Simulation summary

Task: estimate the HSEsol result for a (110)-oriented AlNiSc₂ surface (space group P4/mmm) (9.1 Å slab).
Answer: work function 3.75 eV